We ran r2SCAN on Ru<sub>3</sub>V<sub>2</sub>Ge<sub>2</sub> (space group R3m, no. 160) and found that its nearest neighbours (V–Ru) is 2.44 Å and its nearest neighbours (Ru–Ge) is 2.46 Å.

When InZn<sub>2</sub>Rh<sub>4</sub>Zr (space group P4/mmm, no. 123) is calculated with r2SCAN, the nearest neighbours (Rh–In) is 2.69 Å, the nearest neighbours (Rh–Zn) is 2.69 Å and the nearest neighbours (Zr–Rh) is 2.70 Å.

We ran r2SCAN on TiMnNiAl (space group F-43m) and found that its nearest neighbours (Mn–Al) is 2.53 Å, its nearest neighbours (Ni–Al) is 2.53 Å and its nearest neighbours (Ti–Mn) is 2.53 Å.

When TiPN3 (space group P-1) is calculated with r2SCAN, the nearest neighbours (P–N) is 1.63 Å and the nearest neighbours (Ti–N) is 1.89 Å.

We ran r2SCAN on ZrCdTlF<sub>7</sub> (space group Cmcm, no. 63) and found that its nearest neighbours (Zr–F) is 2.02 Å, its nearest neighbours (Cd–F) is 2.23 Å and its nearest neighbours (Tl–F) is 2.96 Å.

We ran r2SCAN on Ga<sub>2</sub>Ba<sub>3</sub>Si<sub>4</sub> (space group C2/m, no. 12) and found that its nearest neighbours (Si–Si) is 2.38 Å, its nearest neighbours (Ga–Si) is 2.43 Å and its nearest neighbours (Ba–Si) is 3.43 Å.

We ran r2SCAN+rVV10 on Sc6BiSb5 (space group C2/m) and found that its nearest neighbours (Sc–Sb) is 2.91 Å and its nearest neighbours (Sc–Bi) is 2.97 Å.

We ran r2SCAN on WTi (space group P4/nmm, no. 129) and found that its nearest neighbours (W–W) is 2.70 Å and its nearest neighbours (Ti–W) is 2.75 Å.